Formula  Symmetry  Method  Polycrystalline shear modulus in the Voigt-Reuss-Hill approximation [GPa]  VRH Young's modulus [GPa]  Elastic modulus C11 [GPa]  Elastic modulus C12 [GPa]  Elastic modulus C13 [GPa]  Elastic modulus C33 [GPa]
Pt₂W₂TiTa₃  I4mm, tetragonal  EAM (force field)  69.11  185.8  301.6  116.6  174.4  253.1